First-principles data

At the HSE06 on r²SCAN+rVV10 geometries level, a free-standing (011) slab of polar orthorhombic (Pca21) ZrO2 with 8 cation layers (polar axis c, with 1 × (F⁻ added on the positive face and H⁺ added on the negative face) per 38 Å² cell) (remark: not checked against measurements; sensitive to the arrangement of H; the k-mesh can miss a band edge) shows an ionisation energy (polarization's positive face) of 8.94 eV, an ionisation energy (polarization's negative face) of 6.37 eV, an electron affinity (polarization's positive face) of 4.14 eV, an electron affinity (polarization's negative face) of 1.57 eV and a theoretical band gap (counting any surface states) of 4.80 eV.

At the r²SCAN+rVV10 level, a free-standing (011) slab of polar orthorhombic (Pca21) HfO2 with 8 cation layers (polar axis c, at +3% biaxial strain, with 1 × (OH⁻ added on the positive face and H⁺ added on the negative face) per 39 Å² cell) (remark: the same calculation in HSE06 missed its lab check; sensitive to the arrangement of H; the k-mesh can miss a band edge) shows an ionisation energy (from the bulk band edge, polarization's positive face) of 7.59 eV and an ionisation energy (from the bulk band edge, polarization's negative face) of 5.78 eV.

At the r²SCAN+rVV10 level, anatase TiO2 (100) (bulk I41/amd, free-standing slab, 8 cation layers) (2×1 cell, with 4 H2O taken up on each face per 72 Å² cell) (remark: not checked against measurements; sensitive to the arrangement of H; the k-mesh can miss a band edge) shows an ionisation energy (mean of both faces) of 6.72 eV, an electron affinity (mean of both faces) of 3.88 eV and a theoretical band gap (counting any surface states) of 2.84 eV.

At the r²SCAN+rVV10 level, a vacuum-separated Hf0.5Zr0.5O2 (001) slab containing 6 cation planes and constructed from the antipolar orthorhombic structure (space group Pbca) (indexed on a 10.0 × 5.2 × 5.1 Å cell, Hf and Zr in alternate planes, bare) (remark: the same calculation in HSE06 missed its lab check; the k-mesh can miss a band edge) shows an ionisation energy (from the bulk band edge, mean of both faces) of 7.34 eV.